Computed values

[r²SCAN] tetragonal Hf2Ni9As (space group P4/mmm), Bi at the As position, 1-in-4 replacement: substitutional energy = 1.5 eV
[DFT-LDA] trigonal Pt2Al3 (space group P-3m1), Ir at the Al position (11-fold site), 1-in-27 replacement (remark: doubtful: it includes the strain energy of another functional's geometry): substitutional energy = 2.7 eV
[r²SCAN] hexagonal Hf2S (space group P63/mmc), La at the Hf position, 1-in-16 replacement: substitutional energy = 1.3 eV
[r2SCAN+SOC] ZrRuSb (space group F-43m), Ge substituting for Sb, 1 in 8: substitutional energy = 1.0 eV
[optB88-vdW] 2H-CuAlO2 (space group P63/mmc): calculated largest spacing between adjacent energy levels near the Fermi level = 2.111 eV, calculated E_LUMO − E_HOMO = 2.111 eV
[MACE-MPA-0 (machine-learned potential)] orthorhombic Ag3AsS4 (space group Pmn21), Te at the S position (site 1 of 3), 1-in-16 replacement: substitutional energy = 0.3 eV
[HSE] cubic Mg6NiO8 (space group Fm-3m), neutral O vacancy defect (5-fold site), calculated in a cell of 60 atoms: calculated E_LUMO − E_HOMO = 1.496 eV
[HSE03] cubic Cs2GeBr6 (space group Fm-3m), (110) facet, slab thickness = 15.1 Å: ionization potential = 7.0 eV
[vdW-DF-C09] cubic PtPd6Ag (space group Fm-3m), Fe at the Pd position, 1-in-24 replacement (remark: doubtful: it includes the strain energy of another functional's geometry): substitutional energy = -0.3 eV
[DFT-LDA] monoclinic GeS2 (space group Pc), B at the Ge position (site 5 of 6), 1-in-12 replacement (remark: doubtful: it includes the strain energy of another functional's geometry): substitutional energy = 0.8 eV
[HSE] In2GaN3 (space group C2221), neutral N vacancy (next to 2 Ga and 2 In), 24-atom cell, from the pure elements (remark: doubtful: it includes the strain energy of another functional's geometry): formation energy = 2.3 eV
[MACE-MPA-0 (machine-learned potential)] ZrInTe (space group I4/mmm): heat of formation = -0.5 eV/atom
[PET-OMat-S (machine-learned potential)] SrMg2InGe (space group I4mm), (100) surface, 4.5 Å film: surface energy per unit area = 0.7 J m-2
[HSE] Y6Te3Se2 (space group C2/m), neutral Se vacancy, 33-atom cell: density of states within about 0.4 eV of the Fermi energy = 0.527 states/eV per atom
[r2SCAN-L] rhombohedral ZrFeNiPd3 (space group R3m) (remark: doubtful: it includes the strain energy of another functional's geometry): mixing enthalpy with respect to F-43m ZrFeNi4 and F-43m ZrFePd4 = -4.605 meV/atom
[vdW-DF3-opt1] orthorhombic Ti2TaRu3 (space group Cmmm), (010) facet, slab thickness = 13.0 Å: work function = 4.7 eV